DFT results

When a sheet of Sn2SSe is calculated with PBE, the electron affinity (EA) is 3.2 eV.

When BaAg2Pb intermetallic [#166] (under uniaxial strain of -3% in the [0001] direction) is calculated with PET-OMat-S (machine-learned potential), the volume is 30 Å³ per atom.

When ordered Hf0.5Zr0.5Cl4 [#2] (biaxially strained by -3.6% in the (100) plane) is calculated with optB88-vdW, the me* is 4.24 m0.

We ran PBE on the calcium titanium oxide CaTiO3 [#160] and found that its lowest q = 0 optical phonon frequency ν_opt (minus sign if imaginary) is 38.35 cm⁻¹, its mean high-frequency relative permittivity is 5.635, its polarization-averaged long-wavelength refractive index is 2.374 and its birefringence (ne − no) is -0.100. Experimentally, CaTiO3 (Pnma) has an electronic permittivity of 6 (from n squared). Experimentally, CaTiO3 (perovskite, Pnma) has a refractive index of 2.38 (at 589 nm, single value) and a size of the birefringence of 0.017 (at 589 nm).

When ordered CsCl0.6Br0.4 [#65] is calculated with MACE-MPA-0 (machine-learned potential) (remark: without LO-TO splitting), the highest phonon wavenumber at q = 0 (without LO–TO splitting) is 158 cm⁻¹.

We ran PBE on sinoite (Si2N2O) (biaxially strained by -3% in the (001) plane, cell otherwise fixed) and found that its theoretical minimum vertical band gap is 5.825 eV.

When GeSi2O6 [#5] (shear strain of +1.5% between the [010] and [100] directions) is calculated with PBEsol, the average nearest-neighbor distance is 1.638 Å, the shortest O nearest-neighbour distance is 1.621 Å and the longest O bond length in the first coordination shell is 1.745 Å.

We ran r2SCAN+D3(BJ) on ordered W0.5Mo0.5Te2 [#11] (under uniaxial strain of -1.2% in the [010] direction) and found that its longest Mo bond length in the first coordination shell is 2.868 Å and its ⟨ε⊥⟩ is 0.532 %.

When ordered MgIn0.5Al1.5O4 [#8] (lattice parameters set to Cd2InAl3O8 values) is calculated with PBEsol, the theoretical electronic band gap is 2.5 eV.

We ran PBE on ordered In0.5Al0.5P0.5Sb0.5 [#160] and found that its D(E) averaged from about 0.2 eV below to about 0.2 eV above EF is 0.417 states/eV per atom.

When the hafnium tungsten molybdenum nitride HfWMo2N4 [#12] (biaxially strained by +3% in the (001) plane) is calculated with r2SCAN, the volume is 11 Å³ per atom.

When Janus SnSSe is calculated with PBE+D3(BJ), the lattice parameter a is 3.754 Å, the cell length c is 5.909 Å, the ρ is 5.291 g/cc, the average nearest-neighbor distance is 2.643 Å, the shortest Se nearest-neighbour distance is 2.700 Å and the longest Se bond length in the first coordination shell is 2.700 Å.

We ran PBEsol on AgTaS3 [R3c] and found that its lowest q = 0 optical phonon frequency ν_opt (minus sign if imaginary) is 51.66 cm⁻¹.

When ordered Y5Ge1.5Si1.5 [#189] (uniaxially strained by -2.25% along [0001], zero transverse strain) is calculated with PBE, the average nearest-neighbor distance is 2.945 Å, the shortest Ge nearest-neighbour distance is 2.915 Å and the longest Ge bond length in the first coordination shell is 3.617 Å.

We ran LDA+U on TiSiSe4 [#3] (remark: doubtful: it relaxed to a cell whose proportions differ from the given one's by over 8%) and found that its volume is 34 Å³ per atom.

We ran PBEsol on ordered ScIn0.5Ga0.5YN3 [#5] and found that its me* is 0.41 m0.

When the titanium niobium vanadium nitride TiNbVN3 [#12] is calculated with MACE-MPA-0 (machine-learned potential), the GH is 114.0 GPa, the Young's modulus (Voigt–Reuss–Hill average) is 297.9 GPa, the max. Γ phonon freq. (computed cell) is 563.2 cm⁻¹, the total energy with respect to the Imm2-ordered phase is 16.45 meV atom⁻¹, the polycrystalline Poisson's ratio ν (Hill average) is 0.306 and the longitudinal sound velocity vl (polycrystalline) is 7.819 km/s.

We ran MEAM (force field) on CoCu intermetallic [#187] and found that its GH is 63.60 GPa, its Young's modulus (Voigt–Reuss–Hill average) is 172.3 GPa, its C11 is 297.4 GPa, its C12 is 152.3 GPa, its C13 is 146.6 GPa and its C33 is 287.8 GPa.

When Cr4NbN5 [Immm] is calculated with PBE, the D(E) averaged from about 0.2 eV below to about 0.2 eV above EF is 0.572 states/eV per atom, the near-EF spin polarization is 40.87 % and the largest atomic spin magnetic moment is 2.304 μ_B.

When the barium hafnium tin oxide Ba3HfSn2O9 [#47] (lattice parameters set to Ba3HfTi2O9 values) is calculated with mBJ, the directionally averaged hole effective mass (harmonic mean) is 1.855 m0.

When Rb2ClBr [P4mm] is calculated with PBE, the theoretical electronic band gap is 4.0 eV.

When GeTiO4 [P-4m2] (on the lattice of GeSnO4) is calculated with PBE, the theoretical electronic band gap is 1.4 eV.

We ran PBE+D3(BJ) on ordered W0.75Mo0.25S0.5Te1.5 [#6] (external pressure of 1 GPa) and found that its volume is 23 Å³ per atom.

When CoPtNiAl3 intermetallic [#38] is calculated with r2SCAN, the E_form is -0.8 eV/atom.